Simulation summary

At the BEEF-vdW level, Ba5Lu4O10SrTe2 (I4mm, #107) shows a mixing enthalpy with respect to P4/mmm Sr3Lu2O5Te and P4/mmm Ba3Lu2O5Te of -7.101 meV/atom.